Calculated properties

When an O atom (bonded to 2 In and 2 Ga at 1.88 to 2.24 Å) in amorphous InGaZnO4 of low density (5.53 g/cm³) (defect-free, quenched sample 8) is calculated with HSE06 on r2SCAN geometries (remark: such values missed their lab check; a learned potential made the glass), the C_Q(¹⁷O) is 2.54 MHz. When an O atom (bonded to 1 In, 1 Ga and 1 Zn; 2.85 Å from the defect) at interstitial H (charge -1; as H on metal; nearest metals Ga at 1.7 Å, Zn at 1.7 Å, In at 3.0 Å, Ga at 3.0 Å and In at 3.2 Å) in amorphous In-Ga-Zn-O (In:Ga:Zn = 2:2:1) is calculated with HSE06 on r2SCAN geometries (remark: such values missed their lab check; a learned potential made the glass; usually not the lowest form at this charge; includes a lasting rearrangement of the glass; the sign means little, as η is near 1), the C_Q(¹⁷O) is -5.12 MHz. When an O atom (bonded to 1 In and 2 Ga at 1.82 to 2.18 Å) in amorphous In-Ga-Zn oxide (In:Ga:Zn = 2:3:1) (defect-free, quenched sample 2) is calculated with r2SCAN (remark: such values missed their lab check; a learned potential made the glass), the C_Q(¹⁷O) is 5.09 MHz and the quadrupolar asymmetry is 0.37. When an O atom (bonded to 2 In, 1 Ga and 1 Zn; 3.88 Å from the defect) at an O vacancy (charge +2; the missing O was bonded to 3 In and 1 Zn; nearest metals Zn at 2.1 Å, In at 2.4 Å, In at 2.7 Å, In at 2.8 Å and Ga at 3.2 Å) in amorphous In-Ga-Zn-O (In:Ga:Zn = 4:1:1) is calculated with HSE06 on r2SCAN geometries (remark: such values missed their lab check; a learned potential made the glass; includes a lasting rearrangement of the glass), the C_Q(¹⁷O) is 2.58 MHz. When an O atom (bonded to 3 In; 2.67 Å from the defect) at an O vacancy (charge +2; the missing O was bonded to 4 In; nearest metals In at 2.3 Å, In at 2.5 Å, In at 2.5 Å, In at 2.6 Å and In at 3.1 Å) in amorphous In2O3 (a-In2O3) is calculated with LAK on r2SCAN geometries (remark: such values missed their lab check; a learned potential made the glass), the C_Q(¹⁷O) is 3.79 MHz. When an O atom (bonded to 1 In and 2 Ga; 2.89 Å from the defect) at an O vacancy holding two H (charge +2; as one H on metal and a hydroxyl; the missing O was bonded to 3 In and 1 Zn; nearest metals Zn at 1.8 Å, In at 2.1 Å, In at 2.4 Å, In at 2.4 Å and Ga at 3.8 Å) in amorphous In-Ga-Zn-O (In:Ga:Zn = 2:1:1) is calculated with r2SCAN (remark: such values missed their lab check; a learned potential made the glass), the C_Q(¹⁷O) is 4.65 MHz and the quadrupolar asymmetry is 0.28. We ran HSE06 on r2SCAN geometries on an O atom (bonded to 4 In; 2.66 Å from the defect) at interstitial H (charge -1; as a hydroxyl; nearest metals In at 2.3 Å, In at 2.4 Å, In at 2.4 Å, In at 2.8 Å and In at 2.9 Å) in amorphous In-Ga-Zn-O (In:Ga:Zn = 3:1:2) (remark: such values missed their lab check; a learned potential made the glass; it may ionize in a larger cell; metals trap two of the electrons, and in HSE06 such forms are almost never as stable as charge +1) and found that its C_Q(¹⁷O) is -2.94 MHz. When an O atom (bonded to 3 Ga; 2.98 Å from the defect) at an O vacancy holding two H (charge +2; as one H on metal and a hydroxyl; the missing O was bonded to 2 Ga and 2 Zn; nearest metals Ga at 1.8 Å, Zn at 2.2 Å, Ga at 2.3 Å, Zn at 2.5 Å and Ga at 3.2 Å) in a-GaZnO (Ga:Zn = 5:1) is calculated with r2SCAN (remark: such values missed their lab check; a learned potential made the glass; the sign means little, as η is near 1), the C_Q(¹⁷O) is 5.32 MHz and the quadrupolar asymmetry is 0.96.